Computed values

Ag1 Au1 Cu1 Sn1(112̄0) (P3m1, no. 156) (8.4 Å thick film) was studied in DFT (PBEsol), where its work function equals 4.54 eV.

Al3 Cu1 Ga2 Y3(101̄0) (P6̄2m, no. 189) (17.9 Å thick film) was studied in vdW-DF2, where its work function equals 3.54 eV.

Ga2 La1 Sc1(110) (Fm3̄m, no. 225) (10.0 Å thick film) was studied in DFT (PBEsol), where its work function equals 3.27 eV.

Hf4 Rh5 Sc1(110) (P4/mmm, no. 123) (9.2 Å thick film) was studied in r²SCAN+SOC, where its work function equals 4.07 eV.

Ag2 Au3 In2(001) (C2/m, no. 12) (13.2 Å thick film) was studied in SOGGA, where its work function equals 4.05 eV.

In5 Pt1 Y3(101̄0) (P6̄2m, no. 189) (12.8 Å thick film) was studied in DFT (r2SCAN), where its work function equals 3.67 eV.

Ga1 Mn1 Pd2(100) (I4/mmm, no. 139) (5.9 Å thick film) was studied in DFT (PBEsol), where its work function equals 4.41 eV.

The (110) surface of RuZn4 (I4/m) (4.4 Å film) was studied in rev-vdW-DF2, where its work function equals 3.55 eV.

A film, in (100) orientation, of Ge1 Ni5 (approximately 11 Å thick) was studied in DFT (PBEsol), where its work function equals 4.62 eV.

Within DFT (PBEsol), Fe4 Mn3(100) (I4mm, no. 107) (3.7 Å thick film) (remark: doubtful) is found to have a work function of 4.20 eV.

In1 O1 Sc1(101̄1) (R3̄m, no. 166) (5.9 Å thick film) was studied in hybrid DFT (HSE06) (remark: doubtful), where its work function equals 3.51 eV.

ordered TaW₀.₅Mo₀.₅C₂(112̄0) (P3m1, no. 156) (7.4 Å thick film) was studied in r²SCAN+SOC, where its work function equals 4.30 eV.

Within DFT (r2SCAN), Al1 Co1 Cu2(010) (C2/m, no. 12) (6.7 Å thick film) is found to have a work function of 4.22 eV.

Within DFT (LDA), the (001) surface of MgIn4Ga4 (I4/mmm) (9.4 Å film) is found to have a work function of 4.15 eV.

A film, in (010) orientation, of Fe1 Li1 O6 Pb2 (roughly 8 angstroms thick, using the ordered phase's crystallographic axes, outermost lead atoms replaced by hafnium) was studied in DFT (PBEsol), where its work function equals 5.01 eV.

Within SOGGA, Mg3 Rh4 W1(100) (I4/mmm, no. 139) (10.9 Å thick film) is found to have a work function of 4.43 eV.